Calculated properties

r²SCAN+rVV10 run on monoclinic Li2RbIBr2 [P2_1/m, monoclinic] finished: electron density-of-states effective mass = 0.37 m₀, effective density of states for electrons at T = 300 K = 5.7e+18 cm⁻³, energy distance from the lowest conduction band to the next = 0.63 eV, hole eff. mass = 1.9 m₀, mh* (DOS) = 2.7 m₀, VB effective density of states at 300 K = 1.1e+20 cm⁻³